MgO in Fm-3m, Na on Mg's site next to Na on Mg's site, charge 0, spin 1, about D2h symmetry, nucleus: Na with 6 O at 2.20 to 2.30 Å, part of the defect, 2.3 Å from the atom with the most spin, mean of 2 alike
functional: DFT-HSE06
remark: HSE06, which gave the structure, may spread the hole too far; the isotropic part lacks core polarization
smallest-magnitude principal value of the ²³Na hyperfine tensor: -4.04 MHz
intermediate-magnitude principal value of the ²³Na hyperfine tensor: -5.36 MHz
principal component of the sodium-23 hyperfine interaction with the greatest magnitude: -9.17 MHz